First-principles data

When the vanadium manganese aluminum carbide VMn3Al2C2 [P6_3/mmc, no. 194] is calculated with GGA-PBEsol, the density is 5.71 g/cm³, the energy above competing phases is 36 meV/atom and the states at Fermi level is 0.70 per eV per atom.

When Al3C2N [P63mc] is calculated with r2SCAN meta-GGA, the density is 3.08 g/cm³, the energy above competing phases is 400 meV/atom and the cohesive energy is 5.40 eV/atom.

When CoPd3 [P-6m2] is calculated with r2SCAN meta-GGA, the density is 11.13 g/cm³, the energy above competing phases is 39 meV/atom, the cohesive energy is 4.24 eV/atom and the states at Fermi level is 1.01 per eV per atom.

When the thorium cadmium arsenide Th5CdAs4 [R-3m, no. 166] is calculated with r2SCAN+rVV10, the density is 9.39 g/cm³, the energy above competing phases is 79 meV/atom, the cohesive energy is 5.77 eV/atom and the states at Fermi level is 0.56 per eV per atom.

We ran r2SCAN meta-GGA on Mn3Ni [P4/mmm] and found that its density is 6.86 g/cm³, its energy above competing phases is 3 meV/atom, its cohesive energy is 3.73 eV/atom and its states at Fermi level is 0.61 per eV per atom.

When PdCu2Bi [P3] is calculated with r2SCAN+rVV10, the density is 10.79 g/cm³, the energy above competing phases is 157 meV/atom, the cohesive energy is 3.81 eV/atom and the states at Fermi level is 0.35 per eV per atom.

We ran BEEF-vdW on TiW intermetallic [Fd-3m, no. 227] and found that its density is 11.86 g/cm³, its energy above competing phases is 32 meV/atom and its states at Fermi level is 1.58 per eV per atom.

We ran r2SCAN+rVV10 on the iron niobium telluride FeNbTe2 [P3m1, no. 156] and found that its density is 6.84 g/cm³, its energy above competing phases is 109 meV/atom, its cohesive energy is 4.48 eV/atom and its states at Fermi level is 0.18 per eV per atom.

When Mn2GeC [P63/mmc] is calculated with GGA-PBEsol, the density is 7.56 g/cm³, the energy above competing phases is 10 meV/atom and the states at Fermi level is 0.06 per eV per atom.

We ran r2SCAN+U on the strontium cobalt gallium oxide Sr2CoGaO5 [Cc, no. 9] and found that its density is 5.28 g/cm³ and its energy above competing phases is 3 meV/atom.

We ran r2SCAN meta-GGA on the zinc oxide Zn3O2 [Cmc2_1, no. 36] and found that its density is 5.98 g/cm³, its energy above competing phases is 52 meV/atom, its cohesive energy is 3.28 eV/atom and its states at Fermi level is 0.04 per eV per atom.

When CeVO4 (cerium orthovanadate) [P2_1/m, no. 11] is calculated with r2SCAN meta-GGA, the density is 4.93 g/cm³, the energy above competing phases is 166 meV/atom and the cohesive energy is 6.42 eV/atom. Experimentally, CeVO4 (kusuite, tetragonal, I41/amd) has a density of 4.76 g/cm³.

When BaLa5Ir3 [C2/m] is calculated with r2SCAN meta-GGA, the density is 7.27 g/cm³ and the cohesive energy is 5.41 eV/atom.

When the titanium vanadium oxide TiVO3 [Pnma, no. 62] is calculated with r2SCAN+U, the density is 4.85 g/cm³, the energy above competing phases is 145 meV/atom and the states at Fermi level is 0.23 per eV per atom.

We ran r2SCAN meta-GGA on the palladium indium telluride Pd14InTe [P4/mmm, no. 123] and found that its density is 11.56 g/cm³, its energy above competing phases is 22 meV/atom, its cohesive energy is 4.07 eV/atom and its states at Fermi level is 0.86 per eV per atom.

We ran r2SCAN+rVV10 on the tin selenide Sn3Se5 [P2_1/m, no. 11] and found that its density is 5.77 g/cm³, its energy above competing phases is 14 meV/atom and its cohesive energy is 3.43 eV/atom.

We ran r2SCAN+rVV10 on Au2CmBr5 [I4_1/amd, no. 141] and found that its density is 5.70 g/cm³, its energy above competing phases is 282 meV/atom, its cohesive energy is 3.20 eV/atom and its states at Fermi level is 0.08 per eV per atom.

We ran r2SCAN meta-GGA on ReIr7 intermetallic [P4/mmm, no. 123] and found that its density is 22.34 g/cm³, its cohesive energy is 7.25 eV/atom and its states at Fermi level is 0.822 per eV per atom.

When W2MoN6 [Cmcm] is calculated with r2SCAN meta-GGA, the density is 10.65 g/cm³, the energy above competing phases is 80 meV/atom and the cohesive energy is 5.97 eV/atom.

When ClF3 (chlorine trifluoride) [Pnma, no. 62] is calculated with r2SCAN meta-GGA, the density is 2.58 g/cm³, the energy above competing phases is -59 meV/atom and the cohesive energy is 1.65 eV/atom. Experimentally, it has a density of 2.53 g/cm³ (solid, 153 K).

When the cobalt germanide Co4Ge5 [P-4c2, no. 116] is calculated with r2SCAN meta-GGA, the density is 8.05 g/cm³, the energy above competing phases is 73 meV/atom, the cohesive energy is 4.28 eV/atom and the states at Fermi level is 0.06 per eV per atom.

When HMgSiY [Pnma, no. 62] is calculated with r2SCAN+rVV10, the density is 3.59 g/cm³, the cohesive energy is 3.93 eV/atom and the states at Fermi level is 0.048 per eV per atom.

When Ti4N [Cmmm] is calculated with r2SCAN meta-GGA, the density is 4.68 g/cm³, the energy above competing phases is 32 meV/atom, the cohesive energy is 5.55 eV/atom and the states at Fermi level is 0.51 per eV per atom.

We ran r2SCAN+rVV10 on Zr2Ta6O19 [P63/mcm] and found that its density is 7.89 g/cm³ and its cohesive energy is 7.55 eV/atom.